Computed values

According to HSE06, Ba₂ZnP₂ in Ibam, no. 72 has a calculated band gap of 1.26 eV.

According to r²SCAN, KAg3S2 in Fd-3m has a density of 5.04 g/cm³, an energy above competing phases of 17 meV/atom and a cohesive energy of 3.05 eV/atom.